formula	space group	method	result
Li2MgSi	P-43m	r2SCAN+rVV10	density ρ 1.73 g/cm3; E_hull (compound itself excluded from the hull) -23 meV atom⁻¹; E_coh per atom 2.75 eV atom⁻¹
ordered Mg0.4Zn0.6Se0.2S0.8	I-4m2	HSE06	theoretical E_g^dir 3.30 eV; theoretical energy gap including spin-orbit interaction 3.21 eV